Computed values

Sb₂TiAlO₆ (Pmm2)
functional: PBEsol
volumetric mass density: 5.681 g cm⁻³
mean nearest-neighbour distance: 1.909 Å
a-axis length: 3.677 Å
unit cell dimension b: 7.351 Å
lattice parameter c: 4.481 Å
average of the 5 shortest interatomic distances from the Al site: 1.874 Å

PtRu₂Ni (P-6m2)
functional: PBE
volumetric mass density: 13.86 g cm⁻³
mean nearest-neighbour distance: 2.595 Å
a-axis length: 2.719 Å
lattice parameter c: 8.529 Å
average of the 12 shortest interatomic distances from the Pt site: 2.732 Å

BeY2P2S (P-6m2)
functional: r2SCAN
volumetric mass density: 3.103 g cm⁻³
mean nearest-neighbour distance: 2.390 Å
a-axis length: 4.123 Å
lattice parameter c: 10.21 Å
average of the 6 shortest interatomic distances from the Y site: 2.859 Å

Co₂PtRh (Cmmm)
functional: PBE
volumetric mass density: 13.15 g cm⁻³
mean nearest-neighbour distance: 2.635 Å
a-axis length: 5.361 Å
unit cell dimension b: 7.330 Å
lattice parameter c: 2.673 Å
average of the 12 shortest interatomic distances from the Rh site: 2.649 Å

CrPtPdNi (Cmmm)
functional: PBE
volumetric mass density: 12.42 g cm⁻³
mean nearest-neighbour distance: 2.598 Å
a-axis length: 7.380 Å
unit cell dimension b: 10.83 Å
lattice parameter c: 2.758 Å
average of the 12 shortest interatomic distances from the Cr site: 2.674 Å

GaIn₂B₃Sb₆ (P3m1)
functional: r2SCAN
volumetric mass density: 5.887 g cm⁻³
mean nearest-neighbour distance: 2.434 Å
a-axis length: 4.064 Å
lattice parameter c: 20.95 Å
average of the 4 shortest interatomic distances from the In site: 2.737 Å

CdZn₃O₄ (P3m1)
functional: PBEsol
volumetric mass density: 6.018 g cm⁻³
mean nearest-neighbour distance: 1.988 Å
a-axis length: 3.299 Å
lattice parameter c: 10.91 Å
average of the 4 shortest interatomic distances from the Cd site: 2.163 Å

SnCl4 (P-43m)
functional: r2SCAN+D3(BJ)
volumetric mass density: 2.888 g cm⁻³
mean nearest-neighbour distance: 2.298 Å
a-axis length: 5.311 Å
avg. 1NN shell distance (Cl site): 2.298 Å

Ti₂Ge₂SeS (P4mm)
functional: LDA
volumetric mass density: 6.264 g cm⁻³
mean nearest-neighbour distance: 2.567 Å
a-axis length: 3.496 Å
lattice parameter c: 7.634 Å
average of the 9 shortest interatomic distances from the Ti site: 2.659 Å

BiAlO₃ (R3)
functional: PBEsol
volumetric mass density: 7.760 g cm⁻³
mean nearest-neighbour distance: 2.018 Å
a-axis length: 5.518 Å
lattice parameter c: 13.83 Å
average of the 6 shortest interatomic distances from the Bi site: 2.367 Å
expt.: BiAlO3 (perovskite, R3c): density = 8.201 g/cm³ (from unit-cell volume)

ZnCNi₃ (Pm-3m), +2% isotropic strain within the (001) plane
functional: PBE
volumetric mass density: 7.654 g cm⁻³
mean nearest-neighbour distance: 2.048 Å
min. Zn–1NN distance: 2.675 Å
distance from Zn to its farthest first-shell neighbor: 2.718 Å

Lu₃ScAg₄ (Im-3m)
functional: PBE
volumetric mass density: 9.402 g cm⁻³
mean nearest-neighbour distance: 3.062 Å
a-axis length: 7.072 Å
average of the 8 shortest interatomic distances from the Lu site: 3.062 Å